Simulation summary

Task: estimate the r²SCAN result for BaO$_{6}$PV [P2$_{1}$/c].
Answer: band gap pressure coefficient 13.8 meV/GPa, calculated ∂E$_{g}$/∂(ln V) -0.94 eV, calculated dE_g^dir/d ln V -1.14 eV and bulk modulus 68.5 GPa

Q: What does r²SCAN give for Ba$_{4}$O$_{10}$Sn$_{3}$ [Cmce]?
A: The band gap pressure coefficient is 55.4 meV/GPa, the calculated ∂E$_{g}$/∂(ln V) is -4.84 eV, the calculated dE_g^dir/d ln V is -5.16 eV and the bulk modulus is 87.4 GPa.

Task: estimate the r²SCAN+rVV10 result for Al$_{2}$Sb$_{2}$Sr [R$\bar{3}$m].
Answer: band gap pressure coefficient -75.0 meV/GPa, calculated ∂E$_{g}$/∂(ln V) 3.65 eV, calculated dE_g^dir/d ln V -3.74 eV and bulk modulus 48.7 GPa

Task: estimate the r²SCAN+rVV10 result for PtS$_{4}$V [P1].
Answer: band gap pressure coefficient -87.3 meV/GPa, calculated ∂E$_{g}$/∂(ln V) 2.87 eV, calculated dE_g^dir/d ln V 3.10 eV, log-log slope of magnetic moment versus volume 0.21 and bulk modulus 32.9 GPa

Task: estimate the r²SCAN result for NO$_{6}$Ta$_{3}$ [Cm].
Answer: band gap pressure coefficient 9.3 meV/GPa, calculated ∂E$_{g}$/∂(ln V) -1.99 eV, calculated dE_g^dir/d ln V -2.36 eV and bulk modulus 215 GPa

Q: What does r²SCAN+U give for AsCo$_{2}$NiO$_{6}$ [R3]?
A: The band gap pressure coefficient is 1.4 meV/GPa, the calculated ∂E$_{g}$/∂(ln V) is -0.28 eV, the calculated dE_g^dir/d ln V is -0.32 eV, the log-log slope of magnetic moment versus volume is 0.64 and the bulk modulus is 204 GPa.

Task: estimate the r²SCAN result for Ba$_{2}$N$_{3}$W [P$\bar{1}$].
Answer: band gap pressure coefficient -3.9 meV/GPa, calculated ∂E$_{g}$/∂(ln V) 0.30 eV, calculated dE_g^dir/d ln V 0.34 eV and bulk modulus 77.2 GPa

Task: estimate the r²SCAN result for SrSiP2 [C2/c].
Answer: band gap pressure coefficient -28.8 meV/GPa, calculated ∂E$_{g}$/∂(ln V) 1.72 eV, calculated dE_g^dir/d ln V 1.72 eV and bulk modulus 59.7 GPa